Formula & System & Method & Remark & Segregation energy from the same sort of site in bulk RuAl (negative if bound) (most stable site) [eV] \\
\hline
Si substituting for Ru at the Σ7 (321)[-111] symmetric tilt grain boundary in CsCl-type RuAl & 1.0 solute atoms per nm² & DFT-PBEsol & not checked against measurements & -1.16 \\